Calculations on monoclinic Ru₂N₂F₃ (C2/c, #15) with r2SCAN+rVV10 yield an E_f of -1.15 eV/atom.